DFT results

α-cristobalite SiO2(101) with 4.9 single silanols per nm², band of the Ta-O stretch of OH bonded to Ta (the lower in wavenumber of 2 such; one mode per cell) at the reacting site before the step Ta-O-H* + HfCl4 → Ta-O-HfCl3* + HCl (earlier: TaCl5 binds at O-H and loses Cl as HCl, then H2O replaces the grafted group's Cl with OH, releasing HCl (four times)), 1.6 nm² cell; DFT-PBEsol (remark: not checked against measurements); IR intensity per cell with the field normal to the surface: 10 km/mol
Ir(111) with no preadsorbed species, band of the symmetric Si-C stretch of CH3 bonded to Si (one mode per cell) at the reacting site after the step SiMe3* → SiMe2* + Me* (earlier: SiMe3(NMe2) dissociates at its bond to NMe2), 1.0 nm² cell; r2SCAN+rVV10 (remark: not checked against measurements; the product may have lower forms); IR intensity per cell with the field normal to the surface: 14 km/mol
amorphous InGaZnO₄ surface with 6.9 OH groups per nm², band of the Si-H stretch of SiH2 bonded to N and O (the higher in wavenumber of 2 such; one mode per cell) at the reacting site before the step O-H* + O-SiH2(NHtBu)* → (O)2SiH2* + tBuNH2 (earlier: SiH2(NHtBu)2 binds at O-H and loses NHtBu as tBuNH2), 1.2 nm² cell; r2SCAN+rVV10 (remark: not checked against measurements; one small patch, and a learned potential made the glass); IR intensity per cell with the field normal to the surface: 31 km/mol
β-Si3N4(10-10) with 4.5 NH2 and 4.5 NH per nm², band of the umbrella of CH3 bonded to Si (3 modes per cell) at the reacting site after the step N-H* + SiMe3(NMe2) → N-SiMe3* + HNMe2, 1.3 nm² cell; r2SCAN+rVV10 (remark: not checked against measurements; the product may have lower forms); IR intensity per cell with the field normal to the surface: 36 km/mol
Si(100)-(2×1), with one OH and one H on each dimer, and every OH on the same side of the row, band of the Si-H stretch of SiH bonded to three Si (one mode per cell) at the reacting site after the step O-H* + O-HfCl3* → (O)2HfCl2* + HCl (earlier: HfCl4 binds at O-H and loses Cl as HCl), 1.2 nm² cell; r2SCAN+rVV10 (remark: not checked against measurements; the product may have lower forms); IR intensity per cell with the field normal to the surface: 12 km/mol
Mo(110) with no preadsorbed species, band of the skeletal bend at Ru bonded to six C and three Mo (one mode per cell) at the reacting site after the step Ru(dmbd)(CO)3 → Ru(dmbd)(CO)2* + CO* (dmbd = 2,3-dimethylbutadiene), 1.1 nm² cell; r2SCAN+rVV10 (remark: not checked against measurements; the product may have lower forms); IR intensity per cell with the field normal to the surface: 0.2 km/mol
Rh(111) with no preadsorbed species, band of the symmetric Co-C stretch of CH bonded to two C and Co (one mode per cell) at the reacting site after the step CoCp(CO)2 → Co(C5H5)(CO)* + CO*, 1.0 nm² cell; DFT-PBEsol (remark: not checked against measurements; the product may have lower forms); IR intensity per cell with the field normal to the surface: 1.7 km/mol
Ru(0001) with no preadsorbed species, band of the symmetric W-C stretch of C bonded to O and W (one mode per cell) at the reacting site before the step W(CO)5* → W(CO)4* + CO* (earlier: W(CO)6 dissociates at its bond to CO), 1.0 nm² cell; rev-vdW-DF2 (remark: not checked against measurements); IR intensity per cell with the field normal to the surface: 2.7 km/mol